DFT results

Task: estimate the rev-vdW-DF2 result for an ordered monolayer of the amine C6H7N (R-NH2 → RNH2*, R = phenyl) on bare Ru(0001) (3.97 molecules per nm², 2 per cell).
Answer: mean number of bonds to the surface 1 per molecule and mean bond length from the molecule's N to the surface's Ru 2.27 Å

Q: What does rev-vdW-DF2 give for an ordered monolayer of the thiol C6H6S (R-SH → RS* + H*, R = phenyl, H* on a surface anion) on clean α-Al2O3(0001) surface (molecular coverage 5.11 nm⁻², 2 per periodic cell)?
A: The mean number of bonds to the surface is 1 per molecule and the mean bond length from the molecule's S to the surface's Al is 2.23 Å.